Simulation summary

HfTaTi2Si4 (Pmmm), at 12 GPa by PBEsol => DOS near E_F (about ±0.2 eV) 0.505 states/eV per atom
iron cobalt boride FeCoB2 (I-4m2, No. 119) by PBEsol => DOS near E_F (about ±0.2 eV) 0.556 states/eV per atom, spin polarization P close to the Fermi level -43.87 %, largest on-site spin moment 1.431 μ_B
germanium by PBE (remark: doubtful) => DOS near E_F (about ±0.2 eV) 0.016 states/eV per atom
ruthenium nickel germanide RuNiGe4 (R-3m, No. 166), +2% biaxial strain in (10-10), no Poisson relaxation by r2SCAN => DOS near E_F (about ±0.2 eV) 0.475 states/eV per atom, strain energy per atom 10.57 meV atom⁻¹, average in-plane stress (tensile positive) 5.279 GPa
WMoSi4 (C2/m), +3% uniaxial strain along [001] by PBEsol => DOS near E_F (about ±0.2 eV) 0.101 states/eV per atom, strain energy per atom 13.45 meV atom⁻¹, tension-positive uniaxial stress 10.70 GPa
SbAlP2 (P-4m2, No. 115) by LDA => DOS near E_F (about ±0.2 eV) 0.377 states/eV per atom, mean Fermi velocity ⟨v_F⟩ 5.124 10⁵ m/s
Cu2InAl3 (Fmm2) by LDA => DOS near E_F (about ±0.2 eV) 0.351 states/eV per atom
C15 ScAl2 (Fd-3m) by rSCAN => DOS near E_F (about ±0.2 eV) 0.579 states/eV per atom